Computed values

| Formula | Symmetry | System | Theory | Result |
|---|---|---|---|---|
| Pd$_{2}$InSb | - | (100) slab, around 8 Å in thickness, indices relative to the ordered structure's axes, outermost In exchanged for Sn | DFT (PBE) | computed electronic band gap 0.00 eV |
| ordered Mg$_{0.75}$Zn$_{0.25}$O(110) slab | P4/mmm | d$_{slab}$ = 6.4 Å | DFT (PBE) | E$_{vac}$ − E$_{VBM}$ 4.85 eV |
| LuRu2Si2 | I4/mmm | Ni substituting for Si, 1 in 10 | DFT (PBE) | a-axis length 4.144 angstrom; c-axis lattice parameter 9.492 angstrom; average distance from the dopant site to its 5 nearest neighbors 2.431 angstrom; volume change per atom -0.494 % |
| phoenicochroite (CrPb$_{2}$O$_{5}$) | - | neutral H interstitial ($\mathrm{H_{i}}$), 32-atom cell, chemical potentials of the pure elements | DFT (r2SCAN) | formation enthalpy 0.13 eV |
| CdSiN$_{2}$ | R3m | Cd-site Cu ($\mathrm{Cu_{Cd}}$), 1-in-7 replacement | DFT (LDA) | computed ε(lowest unoccupied) − ε(highest occupied) 0.000 eV |
| TaMoCuAl$_{5}$ | P4/mmm | Al-site Ga ($\mathrm{Ga_{Al}}$) (next to 6 Al, 2 Cu, 2 Mo and 2 Ta), 1-in-20 replacement | PET-OMAD-S (machine-learned potential) | substitution energy 0.13 eV |
| CoPt$_{2}$NiSi$_{4}$ | Pm | Ni-site Fe ($\mathrm{Fe_{Ni}}$), 1-in-4 replacement | DFT (PBEsol) | density of electronic states g(E) within roughly 0.4 eV on either side of the Fermi level 0.268 states/eV per atom |
| TiTaCN(11$\bar{2}$0) slab | R3m | d$_{slab}$ = 7.7 Å | DFT (PBEsol) | mean nearest-neighbour distance 2.067 angstrom; geometric slab thickness excluding atomic radii 6.199 angstrom; shortest nearest-neighbor distance 1.993 angstrom |